Simulation summary

Lu$_{3}$Pt$_{4}$ (space group #148)
functional: r2SCAN
net magnetization: 0.00 μB per atom